Calculated properties

2H-Si0.5Ge0.5 was studied in DFT-PBEsol, where its cell volume per atom equals 21.4 Å3/atom.
Within DFT-PBE, a sheet of VSnSe2S2 is found to have a spin polarization near E_F of 45.75 % and a maximum atom-resolved spin moment of 0.757 μ_B.
Within DFT-PBEsol, a (001) slab of rock-salt lead monotelluride (Fm-3m, no. 225) (19.3 Å film) is found to have an ionization potential of 4.61 eV. In experiments on PbTe (Fm-3m), the ionisation energy is 5 eV (photoemission threshold).
Within MACE-MPA-0 (machine-learned potential), LiAsSe2 (C2/m) is found to have an incompressibility of 16 GPa.
Within RPBE, a (001) slab of CoCu5 (P2/m, no. 10) (12.4 Å film) is found to have a net spin moment of 0.25 Bohr magnetons per atom.
Within MACE-MPA-0 (machine-learned potential), neutral Li_{i} in MgCdZnO3 (P3m1, no. 156) (24-atom cell, from the pure elements) is found to have an E_f of 1.24 eV.
Within DFT-PBE, a (11-20) slab of aluminum(III) oxide (R3m, no. 160) (6.1 Å film) is found to have a calculated electronic band gap of 3.88 eV. When bulk Al2O3 (phase not stated) is measured, the band gap is 8.8 eV (direct).
Within DFT-PBE, Ni_{Co} (site 5 of 6) in MnFeCo6 (Pmm2, no. 25) (1 in 24) (remark: doubtful) is found to have an electronic DOS in a window of about ±0.4 eV centered on the Fermi energy of 1.278 states/eV per atom, a spin polarization near E_F of -25.61 %, a M_tot per cell of 33.01 μ_B and a maximum atom-resolved spin moment of 2.447 μ_B.